## amorphous InGaO_x (In/Ga = 1/5), O atom (neighbours Ga at 1.79 Å (which has 4 O), Ga at 1.82 Å (4 O); 3.7 Å from the defect) at an O vacancy (charge +2; the missing O was bonded to 4 Ga; nearest metals Ga at 2.2 Å, Ga at 2.2 Å, Ga at 2.5 Å, Ga at 2.7 Å and Ga at 3.5 Å), 1 eV broadening, energies calibrated against the measured ZnO peak
r2SCAN with a full core hole results
remark: not checked against measurements; a learned potential made the glass
O K-edge XANES peak height (absolute cross section, peak 1 of 4): 1.05 Mb
σ_abs at O K-edge peak 2 of 4: 0.92 Mb
absolute height of the 3rd of 4 oxygen K-edge absorption peaks: 0.35 Mb
O K-edge absorption cross section at the 4th of 4 peaks: 0.37 Mb

## amorphous indium gallium zinc oxide with an atomic ratio of In:Ga:Zn = 2:3:1, Ga atom (bonded to 4 O; 3.51 Å from the defect) at interstitial H (charge +1; as a hydroxyl; nearest metals In at 2.5 Å, In at 2.6 Å, In at 2.8 Å, In at 2.9 Å and Ga at 3.1 Å)
DFT-r2SCAN results
remark: not checked against measurements; a learned potential made the glass; without the cell's charged background, about 0.2 eV higher per unit of positive charge; with the core hole its sign may differ
ΔE_B(Ga 1s, initial state) with respect to the pristine-film Ga average: 0.28 eV
initial-state Ga 1s core-level binding energy shift relative to the same atom in the defect-free structure: 0.03 eV

## m-HfO₂, arsenic replacing hafnium (AsHf), defect charge +1, conc. 1E20 cm-3, w/o free-carrier scattering, directional avg.
r2SCAN + T-matrix and Boltzmann transport results
remark: this method missed its lab check on dopants that give free carriers; the defect's scattering is probably a little low; the host's anharmonic force constants fit less well than usual
lattice thermal conductivity κ_L at 300 K including only the force-constant perturbation of the defect: 11.1 W/mK

## the reaction Al(CH3)2Cl* → Al(CH3)2* + Cl* on Al-terminated γ-TiAl(110) precovered with 4.4 N(CH3)2 per nm², 1.37 nm² cell
RPBE//rev-vdW-DF2 results
remark: the saddle has no imaginary mode on a rigid slab; the layer rearranges into a higher form than its reference, and a lower one may exist; the reactant is unbound in this method, so this means little
E_TS − E_IS, with the adsorbed reactant as initial state: 1.90 eV